Calculations on the reaction Al(CH3)3(g) → Al(CH3)2* + CH3* (dissociative adsorption; Al(CH3)2 goes to the N atom and CH3 to the In atom) at two bonded surface atoms (bare In and bare N) on InN(10-10) clean surface (surface cell area 1.61 nm²) with RPBE//r2SCAN+rVV10 (remark: not checked against measurements) yield an E_ads before reaction (negative = bound) of -0.95 eV and an E(product) − E(separated reactants) of -1.65 eV.
Calculations on a free-standing α-Ga2O3(01-12) thin film (corundum, R-3c, 10 cation layers) (indices defined for lattice constants 5.0, 5.0, 13.4 Å, nothing adsorbed) with r2SCAN+rVV10 (remark: not checked against measurements; the k-mesh can miss a band edge) yield a χ (bulk CBM, two-surface average) of 3.83 eV.
Calculations on the reaction Hf(OtBu)4 → C16H35HfO4* + H* (by C-H scission; Hf(OtBu)4 = tetrakis(tert-butoxo)hafnium) at a full inhibitor layer of butylphosphonic acid (bound by BuPO3H2 → PC4H10O3* + ½ H2; 5.4 per nm²), less one molecule per cell, on bare W(110) (1.48 nm² cell) with r2SCAN+rVV10 (remark: not checked against measurements; from a constrained structure, not a true saddle; the reference layer relaxed to a lower form) yield an E_TS relative to the separated reactants of 3.80 eV, a barrier height measured from the adsorbed state of 4.66 eV and an inhibitor-induced shift in transition-state energy (inhibited minus uninhibited surface, each at its best site) of 6.71 eV.
Calculations on t-HfO2:Ca (P42/nmc) with 9.38% Ca on the cation sublattice and 4.69% charge-compensating V_O on the O sublattice (unstressed, disorder represented by a single Hf29Ca3O61 quasirandom cell) with DFT-LDA (remark: the same calculation in r2SCAN+rVV10 missed its lab check; the tetragonal cell is distorted, and is tetragonal only on average; the cell is held, and may deform if free; nearer to cubic than to tetragonal) yield an average low-frequency dielectric constant at constant strain of 25.9, an ε_min^S (static, smallest principal value) of 22.2, an intermediate principal value of the clamped static dielectric tensor of 25.3 and a largest principal low-frequency dielectric constant, clamped (fixed strain) of 30.1.
With rev-vdW-DF2, we obtain for P2 on Al/Sc-terminated Al3Sc(111) (remark: this method missed its lab check) a formation energy (reference species: PH3(g), H2(g)) of -1.99 eV.
Calculations on Y substituting for Ru at the unstable stacking fault for 1/3[1-100] slip on (0001) in Ru in P63/mmc with r2SCAN meta-GGA yield a Bader charge of Y at the site nearest the fault plane of 1.50 e, a d_min(Y–X) at the site nearest the fault plane, X = any neighboring atom of 2.72 Å, a QTAIM charge of Y at a site remote from the fault of 1.47 e, a shortest interatomic distance to Y at a site far from the fault of 2.752 Å and a V_rel (far from the fault) of 9.7 Å^3.
Calculations on the reaction I(g) → I(surface) on I-covered Al(110) at a coverage of 1.1 I atoms/nm², starting from the clean surface (surface unit cell of 0.90 nm²) with RPBE//r2SCAN+rVV10 (remark: r2SCAN+rVV10 missed its lab check) yield an average reaction energy from zero to this coverage of -2.29 eV.
With HSE06 on r2SCAN geometries, we obtain for a Zn atom (bonded to 4 O at 1.97 to 2.07 Å) in a-In–Ga–Zn–O with cation ratio In:Ga:Zn = 2:1:2 (quenched structure 1, no defects) (remark: such values missed their lab check; a learned potential made the glass) a C_Q (e²qQ/h) of ⁶⁷Zn of 33.2 MHz.
With transition-state theory on optB88-vdW//r2SCAN+rVV10, we obtain for the reaction [C5H7O2]* + RuO4 → [C5H7O2]O2RuO2* at a full inhibitor layer of acetylacetone (enol) (bound by Hacac + NH2* → C5H7O2* + NH3; 3.4 per nm²), less one molecule per cell, on amorphous Si3N4 with 4.3×10¹⁴ cm⁻² NH2 and 4.3×10¹⁴ cm⁻² NH (1.16 nm² periodic slab, gas held at 10 Pa) (remark: not checked against measurements; an unconfirmed saddle; its edge-sharing tetrahedra may be unusually reactive; one patch of a glass that a learned potential made; the slab has a lower form; with estimated vibrations) an Arrhenius activation energy referenced to the adsorbed state at 250 °C of 0.30 eV, a log10(k/s⁻¹) from the adsorbed state at 250 °C of 8.8, a lg(k_rev/s⁻¹), T = 250 °C of 1.3 and a log₁₀ of the forward reaction rate per surface site (s⁻¹) at 250 °C, back reaction ignored of 3.2.
With ωB97X-D3(BJ), we obtain for WCl6 + SiH2I2 → WCl5I + SiH2ClI (gas-phase ligand exchange) a W-I distance (new bond, first product) of 2.61 Å, a MBO(W–I) for the new bond in the first product of 1.24, a Hirshfeld atomic charge of tungsten in product 1 of 0.53 e, a d(Si–Cl) of the new bond in the second product of 2.04 Å, a Mayer's bond order for the new silicon-chlorine bond in the second-listed product of 1.18 and a q(Si) (Hirshfeld, second product) of 0.30 e.
Calculations on the reaction CO2* → CO* + O* on Mo(321) with rev-vdW-DF2 (remark: this method missed its lab check) yield an E_TS − E_IS, with the adsorbed reactant as initial state of 0.42 eV and a transition-state level on the energy profile, with the gas-phase reactant as zero of -1.66 eV.
Calculations on a vacancy–titanium defect pair (Va_O–Ti_Hf) in monoclinic HfO2 in P21/c (charge +1, spin 1/2, on the O site with 3 Hf at a mean 2.08 Å, about C1 symmetry, nucleus: O with 1 Ti at 2.02 Å and 3 Hf at 2.14 to 2.23 Å, 2.02 Å from the atom with the most spin) with r2SCAN on HSE06 geometries yield a nuclear quadrupole coupling constant of ¹⁷O of -0.78 MHz and an atomic spin population (Voronoi partitioning) of 0.017 electrons.
Calculations on a Ga atom (bonded to 4 O at 1.84 to 1.92 Å) in a-In–Ga–Zn–O with cation ratio In:Ga:Zn = 2:3:1 (quenched structure 1, no defects) with HSE06 on r2SCAN geometries (remark: such values missed their lab check; a learned potential made the glass) yield a NQCC C_Q for Ga-71 of -12.4 MHz.
With r2SCAN-D4//ωB97X-D3(BJ), we obtain for the gas-phase dissociative electron attachment e⁻ + nBu → 1-C4H8 + H⁻ (parent molecule: butyl radical) (remark: not checked against measurements) a 0 K thermochemical threshold energy of 0.92 eV.
Calculations on Ti(OMe)4 adsorbed on hydroxylated α-Al2O3(0001), with 15.3 bridging OH per nm² (molecularly adsorbed at 0.73 per nm²) with r2SCAN+rVV10 yield a net Bader charge of the adsorbate of -0.01 e and an E_vac(after adsorption) − E_vac(before adsorption) of -0.18 eV.
Calculations on an In atom (neighbours O at 2.11, 2.12, 2.17, 2.20, 2.25 and 2.54 Å; nearest metal In at 3.21 Å; 2.58 Å from the defect) at interstitial H (charge +1; as a hydroxyl; nearest metals In at 2.6 Å, In at 2.6 Å, In at 2.6 Å, In at 3.1 Å and In at 3.5 Å) in amorphous In2O3 with LAK ΔSCF on r2SCAN geometries (remark: not checked against measurements; a learned potential made the glass; without the cell's charged background, about 0.2 eV higher per unit of positive charge) yield an In 3d core-level binding energy shift relative to the In average in the defect-free film of 0.35 eV.
Calculations on a silicon–germanium defect pair (Si_i–Ge_Si) in c-Si (charge +1, spin 1/2, about Cs symmetry, nucleus: Si with 4 Si at 2.35 to 2.37 Å, 4.48 Å from the atom with the most spin, mean of 2 alike) with HSE06 hybrid DFT (remark: this charge is never the stable one; the isotropic part lacks core polarization) yield a ²⁹Si a_iso of -61.4 MHz and a ²⁹Si anisotropic HFCC A_aniso (A∥ = A_iso + 2A_aniso) of -2.45 MHz.
Calculations on interstitial H next to interstitial N in wurtzite GaN in P63mc (charge +1, spin 1/2, about C1 symmetry, nucleus: Ga with 4 N at 1.95 to 1.97 Å, 2.91 Å from the atom with the most spin) with PBEsol on HSE06 geometries yield a ⁶⁹Ga quadrupolar coupling constant C_Q of -3.80 MHz and an atomic spin population (Voronoi partitioning) of 0.003 electrons.
With r2SCAN-D4/SMD//B3LYP-D4, we obtain for the oxidation of the Si-Si linkage in Si(SiH3)(OH)F-SiH3 (a molecular model of silicon) in aqueous media with H2O2 as the oxidant (3 additional explicit water molecules, 1 M etchant, stepwise oxidation) (remark: this method missed its lab check) a Gibbs free energy of association of the separated reactants into the reactant complex at 25 °C of 15.6 kJ mol⁻¹, a Gibbs free energy of the intermediate (adduct) relative to the separated reactants at 25 °C of 38.2 kJ mol⁻¹, a ΔG‡ of TS2 for Si–O formation with Si–Si cleavage, O–O cleavage and H transfer at 25 °C, measured from the separated reactants of 35.5 kJ mol⁻¹ and a relative Gibbs energy of the post-reaction complex (25 °C, separated reactants as zero) of -525.0 kJ mol⁻¹.
Calculations on the Ge(OH)F2-OGe(OH)3 cluster model of GeO2 at the second transition state of Ge–O bond hydrolysis by liquid water (3 further explicit waters, in pure water, associative path; at this point: Ge-O forms) with ωB97M-V/SMD//B3LYP-D4 yield a Wiberg bond order between the central Ge and the leaving O of 0.71, an intrinsic atomic orbital (IAO) charge on the Ge center of 1.82 e, a leaving O atom charge (IAO) of -0.94 e and a Ge-O WBO (bond being formed) of 0.04.
With RPBE//rev-vdW-DF2, we obtain for Al-terminated Al3Ta(110) with an adlayer of O atoms (1.4 nm² surface supercell) (remark: not checked against measurements; the surface itself rearranges; lies above a mixture of thinner and denser layers in rev-vdW-DF2; may be far too high, as forms that rebuild the surface were set aside) a mean formation energy per adsorbate at 17.2 per nm², against O2(g) of -3.57 eV.
With HSE06 ΔSCF on r2SCAN+rVV10 geometries, we obtain for an N atom (in C6H20Hf2N3O3; bonded to 2 C and Hf; one of 3 alike) of the adsorbed product of the step Hf-O-H* + Hf(NMe2)4 → Hf-O-Hf(NMe2)3* + HNMe2 (earlier: HfCl4 binds at O-H and loses Cl as HCl, then H2O replaces the grafted group's Cl with OH, releasing HCl (three times)) on hydroxylated α-cristobalite SiO2(101) (single silanols, 4.9 OH/nm²) (surface concentration Γ = 0.61 nm⁻²) (remark: not checked against measurements; the product may have lower forms) a N 1s ΔBE (ref.: N bound to 2 C and 1 Hf in gaseous Hf[N(CH3)2]4) of -0.06 eV.
With RPBE on r2SCAN+rVV10 geometries, we obtain for a shorted capacitor of polar (Pca21) Hf0.5Zr0.5O2 (001) between Ta-ended TaN(111) electrodes (8 cation planes thick, ordered alloy, rock-salt TaN strained to fit the film, abrupt single-domain model, polarization counted from cubic fluorite) (remark: not checked against measurements; an electrode reconstructed) an E_z in the film (+z along the out-of-plane polarization) of 3.4 MV/cm.
With r2SCAN meta-GGA, we obtain for an O atom (bonded to 4 In at 2.07 to 2.33 Å) in a-In–Ga–Zn–O with cation ratio In:Ga:Zn = 3:1:1 (quenched structure 1, no defects) (remark: such values missed their lab check; a learned potential made the glass) a nuclear quadrupole coupling constant C_Q of ¹⁷O of -1.79 MHz and an asymmetry η_Q of the quadrupole coupling tensor of 0.87.